DFT results

Sc2Zn3 [Cmcm], (001) surface, ending in Sc2Zn3 over Sc2Zn3
functional: r2SCAN
half the trace of the surface stress tensor (tensile positive): 1.0 N/m

AuPd2Sr6 [P-31m, trigonal], (10-11) surface, Sr-terminated, with Sr and Pd beneath
functional: r2SCAN
half the trace of the surface stress tensor (tensile positive): 0.2 N/m

Al8Fe3 [C2/c, monoclinic], (110) surface, Al-terminated, with FeAl beneath
functional: r2SCAN
half the trace of the surface stress tensor (tensile positive): 0.9 N/m

orthorhombic GeMnNi [Pnma, orthorhombic], (100) surface, Mn-terminated, with Ni beneath
functional: r2SCAN
half the trace of the surface stress tensor (tensile positive): -3.2 N/m

L12 InPt3 [Pm-3m, cubic], (110) surface, terminated by half a layer of Pt, with PtIn beneath
functional: r2SCAN
half the trace of the surface stress tensor (tensile positive): 1.9 N/m

HgCd2S3 [Cc], (010) surface, ending in HgCdS2 over Cd2S2
functional: r2SCAN+rVV10
half the trace of the surface stress tensor (tensile positive): 0.1 N/m

NaO6Sr3Ta [R-3c, rhombohedral], (01-12) surface, terminated by half a layer of NaSr, with O beneath
functional: r2SCAN
half the trace of the surface stress tensor (tensile positive): 0.4 N/m

beta-niobium hemicarbide, (10-11) surface, Nb-terminated, with Nb and C beneath
functional: r2SCAN
half the trace of the surface stress tensor (tensile positive): 1.4 N/m